Computed values

Ta$_{13}$Nb$_2$ (1 0 1) (P4$_2$/mnm, No. 136) | PBEsol | surface energy: 2.71 J/m2
SbSe$_2$ (C2/m, No. 12) | HSE06 | theoretical band gap: 1.19 eV